Simulation summary

With DD-RSH-CAM, we obtain for a Mg atom occupying a Ba lattice site in rhombohedral barium titanate (No. 160) (remark: this charge state isn't settled) a distance from the Mg atom to its nearest neighbour, O (charge +4) of 2.07 Å and a displacement of the Mg atom from the lattice site (charge +4) of 0.84 Å.
Calculations on a Mg atom occupying a Si lattice site in zirconium silicate (ZrSiO4) (No. 141) with r²SCAN (remark: this charge state isn't settled) yield a distance from the Mg atom to its nearest neighbour, O (charge -1) of 1.82 Å, a displacement of the Mg atom from the lattice site (charge -1) of 0.15 Å, a distance from the Mg atom to its nearest neighbour, O (charge -2) of 1.84 Å and a displacement of the Mg atom from the lattice site (charge -2) of 0.00 Å.